DFT results

cubic Ga<sub>4</sub>SbP<sub>3</sub> (P-43m, #215); r2SCAN; maximum phonon frequency at Γ (simulation cell) 342.7 cm^-1
TiNbCo4 (F-43m), neutral Ti-on-Nb antisite, 24-atom cell; PBEsol; mean outward relaxation of the nearest neighbours around the defect -0.009 Å; largest displacement magnitude among host-lattice atoms 0.026 Å